Computed values

Sc4RuAu2Ga (R-3m)
functional: AM05
remark: doubtful: it includes the strain energy of another functional's geometry
formation enthalpy: -0.68 eV per atom